At the DFT-r2SCAN level, monoclinic Y<sub>2</sub>WO<sub>6</sub> shows a net spin moment of 0.00 μB/atom. At the DFT-r2SCAN level, PtAlO4 (space group Cmmm) shows a formation energy of -1.65 eV/atom.